With DFT-HSE06, we obtain for ZnPr2BaO5 (I4/mcm) a highest spin moment of any atom of 1.879 Bohr magnetons.
Calculations on FeAgI4 (I-4) with DFT-r2SCAN (remark: not the ground state) yield a highest spin moment of any atom of 3.702 Bohr magnetons.
With DFT-PBEsol, we obtain for CoAuNa2O4 (Amm2) (remark: not the ground state) a highest spin moment of any atom of 1.465 Bohr magnetons.
Calculations on a Cr-for-Se substitution (site 1 of 3) in zirconium triselenide (P21/m) (1 of 24 replaced) with LC-ωPBE yield a highest spin moment of any atom of 3.596 Bohr magnetons.
With DFT-HSE06, we obtain for the (100) facet of NiRb2Cl5 (I4mm) (7.0 Å thin film) a highest spin moment of any atom of 0.976 Bohr magnetons.
Calculations on Hf2FeLiO6 (R3) with TASK yield a highest spin moment of any atom of 4.264 Bohr magnetons.
Calculations on the (010) facet of VTiO4 (Imm2) (7.5 Å thin film) with DFT-HSE06 yield a highest spin moment of any atom of 0.836 Bohr magnetons.
With MVS, we obtain for CdCrO6I (P312) (remark: not the ground state) a highest spin moment of any atom of 2.843 Bohr magnetons.